DFT results

intermetallic Fe3Co2Pt (P-3m1), (10-10) slab, 3.5 Å thick layer by EAM (force field) -> surface energy 2.37 J/m2
zinc-blende LiBr, neutral Li vacancy, 54-atom supercell by r2SCAN -> mean outward shift of the defect site's first shell of neighbours 0.063 Å, largest shift of a host atom 0.063 Å
intermetallic HfNbPd (P4/nmm), (100) slab, 5.1 Å thick layer by r²SCAN+D3(BJ)-ATM+SOC -> surface energy 2.51 J/m2
Sc2Hf2N3 (C2/m) by r2SCAN -> density of states within about 0.2 eV of the Fermi level 0.290 states/eV per atom
intermetallic Ti4Co3 (R-3), Sc at the Ti position (next to 7 Co and 7 Ti), substitution level 1/16 by r2SCAN -> lattice constant a 11.37 Å, lattice constant c 5.227 Å, mean distance from the doped site to its 14 nearest neighbours 2.843 Å, change in volume per atom 0.959 %
Pb3S2Te (P-1), Br at the Te position, substitution level 1/4 by SCAN+rVV10 (remark: doubtful: it includes the strain energy of another functional's geometry) -> substitution energy -0.60 eV
tantalum aluminum carbide Ta3Al2C (P4_132), Ga at the Al position, substitution level 1/8 by HSE06 (remark: doubtful: it includes the strain energy of another functional's geometry) -> substitution energy 0.15 eV
K2Ag2ZrTe4 (C222) by r2SCAN -> formation energy -0.90 eV/atom
beryllium zinc sulfide BeZn4S5 (I-4m2), B at the Zn position (site 2 of 2), substitution level 1/20 by r2SCAN -> lattice constant a 3.706 Å, lattice constant c 26.46 Å, mean distance from the doped site to its 4 nearest neighbours 1.988 Å, change in volume per atom -1.685 %
Ba3Cu2Si4 (C2/m), neutral Si-on-Cu antisite, 27-atom cell, from the pure elements by HSE06 (remark: doubtful: it includes the strain energy of another functional's geometry) -> formation energy -0.69 eV
intermetallic Ni2Ag2Cu2Al9 (P3m1), neutral Ni vacancy (site 2 of 2), 45-atom supercell, elemental reference states by PBEsol -> formation energy 2.06 eV
Sr2HfTe4 (Pbam) by r2SCAN -> mean electron effective mass 0.46 m_e
cesium gold carbide CsAuC2 (P4/mmm) by HSEsol -> calculated band gap 2.84 eV
TiNbWAl (P4mm) by r²SCAN+D3(BJ)-ATM -> density of states within about 0.2 eV of the Fermi level 0.525 states/eV per atom, mean Fermi velocity 2.780 10⁵ m/s
intermetallic LaScGa2 (Fm-3m), (110) slab, 12.5 Å thick layer by r²SCAN+SOC (remark: doubtful: it includes the strain energy of another functional's geometry) -> surface energy 1.01 J/m2
intermetallic PdPtCuAl (Fmmm) by mBEEF -> volume 13.4 Å³/atom
intermetallic Y2PdGa7 (P-4m2), neutral Y vacancy, 30-atom supercell by r2SCAN -> density of states within about 0.4 eV of the Fermi level 0.289 states/eV per atom
CsAu2F7 (C2/c) by PET-MAD-S 1.6 (machine-learned potential) -> formation energy -1.65 eV/atom
Nb2CuCS2 (P3m1) by PBEsol -> formation energy -0.82 eV/atom
Nb3Co8Al (P3m1), neutral Nb vacancy (next to 1 Al, 12 Co and 3 Nb), 36-atom cell by r2SCAN -> mean outward shift of the defect site's first shell of neighbours -0.044 Å, largest shift of a host atom 0.222 Å
hafnium zirconium platinum telluride HfZr2PtTe8 (P3m1), Bi at the Te position (site 3 of 8), substitution level 1/32 by optB86b-vdW (remark: doubtful) -> density of states within about 0.4 eV of the Fermi level 0.309 states/eV per atom
zirconium iridium nitride Zr3IrN (Cmcm), neutral Zr vacancy (14-fold site), 30-atom supercell, elemental reference states by HSE06 (remark: doubtful: it includes the strain energy of another functional's geometry) -> formation energy 4.59 eV
vanadium chromium sulfide V2CrS6 (P-1), Mo at the Cr position, substitution level 1/4 by LDA (remark: doubtful: it includes the strain energy of another functional's geometry) -> substitution energy -0.32 eV
cesium mercury indium selenide CsHg2InSe4 (I222), (010) slab, 12.6 Å thick layer by r2SCAN -> electron affinity 3.85 eV